First-principles data

hydroxylated monoclinic HfO2(-111), with 2.3 terminal OH and 2.3 bridging OH per nm², F atom (bonded to Hf; one of 2 alike) of intact adsorbed HfF4, coverage 0.76 per nm² by HSE06 ΔSCF on r2SCAN+rVV10 geometries (remark: its lab check passed, but had no case like this) -> F 1s XPS binding energy referred to the vacuum level of the surface before adsorption and calibrated to a single measured peak 689.29 eV
SiO₂(101) (α-cristobalite, OSiMe3: 2.4 nm⁻², OH: 2.4 nm⁻²), F atom (bonded to C of the surface; accepting an H bond from O) of reacted XeF2 (split into Xe (with no bond to the surface), F (on Si) and CH3F (with CH3 from the slab, with no bond to the surface)), adsorbed at an areal density of 0.61/nm² by HSE06 ΔSCF on r2SCAN+rVV10 geometries (remark: its lab check passed, but had no case like this; one of several forms of this termination; other products may be lower) -> F 1s XPS binding energy referred to the vacuum level of the surface before adsorption and calibrated to a single measured peak 691.57 eV
clean α-Al₂O₃(0001), F atom (bonded to Al of the surface; one of 3 alike) of reacted NF3 (split into NO (with O from the slab, with no bond to the surface) and 3 × F (on Al)), adsorbed at an areal density of 0.73/nm² by PBEsol ΔSCF on r2SCAN+rVV10 geometries (remark: its lab check passed, but had no case like this; other products may be lower) -> F 1s XPS binding energy referred to the vacuum level of the surface before adsorption and calibrated to a single measured peak 689.39 eV
Si(100)-(2×1), with one H on each dimer atom, F atom (in F2Si; bonded to Si; one of 2 alike) of reacted SiF2 (inserted into a surface Si-Si bond), coverage 0.85 per nm² by PBEsol ΔSCF on r2SCAN+rVV10 geometries (remark: its lab check passed, but had no case like this; other products may be lower) -> F 1s XPS binding energy referred to the vacuum level of the surface before adsorption and calibrated to a single measured peak 690.69 eV
a-Si₃N₄ surface at coverages of 4.3 nm⁻² for NH₂ and 4.3 nm⁻² for NH, F atom (in C4F5; bonded to C; F-C 1.31 Å; one of 2 alike) of reacted hexafluorobutadiene (split into C4F5 (on N) and F (on Si)), adsorbed at an areal density of 0.86/nm² by r2SCAN ΔSCF on r2SCAN+rVV10 geometries (remark: its lab check passed, but had no case like this; one small patch, and a learned potential made the glass; the surface is metastable, as it has a lower form; other products may be lower) -> F 1s XPS binding energy referred to the vacuum level of the surface before adsorption and calibrated to a single measured peak 692.52 eV